Calculated properties

gaseous MoCl4(OH), name: tetrachloro(hydroxo)molybdenum; binary-encounter-Bethe (BEB) theory on Hartree-Fock orbitals with an ωB97M-V threshold (remark: not checked against measurements; its ionization threshold is unsure); total ionisation cross section σ_ion for 10 eV electrons 0.0311 Å²; total ionisation cross section σ_ion for 12 eV electrons 0.171 Å²; total ionisation cross section σ_ion for 15 eV electrons 1.55 Å²
gaseous LaBr2(NH2), name: amidodibromolanthanum; binary-encounter-Bethe (BEB) theory on G0W0 levels//ωB97X-D3(BJ) (remark: not checked against measurements); total ionisation cross section σ_ion for 10 eV electrons 0.0271 Å²; total ionisation cross section σ_ion for 12 eV electrons 1.72 Å²; total ionisation cross section σ_ion for 15 eV electrons 4.97 Å²; total ionisation cross section σ_ion for 20 eV electrons 9.16 Å²; total ionisation cross section σ_ion for 30 eV electrons 14.0 Å²; total ionisation cross section σ_ion for 50 eV electrons 17.4 Å²
gaseous SiF2(NEtMe), name: (ethylmethylamido)difluorosilicon; binary-encounter-Bethe (BEB) theory on G0W0 levels//ωB97X-D3(BJ) (remark: not checked against measurements); total ionisation cross section σ_ion for 10 eV electrons 0.167 Å²; total ionisation cross section σ_ion for 12 eV electrons 0.567 Å²; total ionisation cross section σ_ion for 15 eV electrons 1.53 Å²; total ionisation cross section σ_ion for 20 eV electrons 4.52 Å²; total ionisation cross section σ_ion for 30 eV electrons 9.56 Å²; total ionisation cross section σ_ion for 50 eV electrons 14.1 Å²
gaseous IrH2Cl, name: chlorodihydridoiridium; binary-encounter-Bethe (BEB) theory on G0W0 levels//ωB97X-D3(BJ) (remark: not checked against measurements); total ionisation cross section σ_ion for 10 eV electrons 0.192 Å²; total ionisation cross section σ_ion for 12 eV electrons 0.893 Å²; total ionisation cross section σ_ion for 15 eV electrons 2.59 Å²; total ionisation cross section σ_ion for 20 eV electrons 5.43 Å²; total ionisation cross section σ_ion for 30 eV electrons 8.84 Å²; total ionisation cross section σ_ion for 50 eV electrons 11.2 Å²
gaseous Cu(OtBu), name: (tert-butoxo)copper; binary-encounter-Bethe (BEB) theory on G0W0 levels//ωB97X-D3(BJ) (remark: not checked against measurements); total ionisation cross section σ_ion for 10 eV electrons 0.255 Å²; total ionisation cross section σ_ion for 12 eV electrons 0.822 Å²; total ionisation cross section σ_ion for 15 eV electrons 2.52 Å²; total ionisation cross section σ_ion for 20 eV electrons 6.15 Å²; total ionisation cross section σ_ion for 30 eV electrons 11.4 Å²; total ionisation cross section σ_ion for 50 eV electrons 16.1 Å²
gaseous Al(allyl), name: (allyl)aluminium; binary-encounter-Bethe (BEB) theory on G0W0 levels//ωB97X-D3(BJ) (remark: not checked against measurements); total ionisation cross section σ_ion for 10 eV electrons 0.969 Å²; total ionisation cross section σ_ion for 12 eV electrons 2.03 Å²; total ionisation cross section σ_ion for 15 eV electrons 3.66 Å²; total ionisation cross section σ_ion for 20 eV electrons 6.39 Å²; total ionisation cross section σ_ion for 30 eV electrons 9.85 Å²; total ionisation cross section σ_ion for 50 eV electrons 12.0 Å²
gaseous BHI, name: hydridoiodoboron; binary-encounter-Bethe (BEB) theory on G0W0 levels//ωB97X-D3(BJ) (remark: not checked against measurements); total ionisation cross section σ_ion for 10 eV electrons 0.191 Å²; total ionisation cross section σ_ion for 12 eV electrons 0.824 Å²; total ionisation cross section σ_ion for 15 eV electrons 2.26 Å²; total ionisation cross section σ_ion for 20 eV electrons 4.29 Å²; total ionisation cross section σ_ion for 30 eV electrons 6.67 Å²; total ionisation cross section σ_ion for 50 eV electrons 7.97 Å²